Simulation summary

Within RPBE on r2SCAN geometries, calcium at the ruthenium position in cubic RuSi (ruthenium monosilicide) (space group Pm-3m, #221) (remark: not checked against measurements; may not be converged with the cell's size) is found to have a Ca impurity formation energy, referenced to bulk Ca and bulk Ru of 4.05 eV.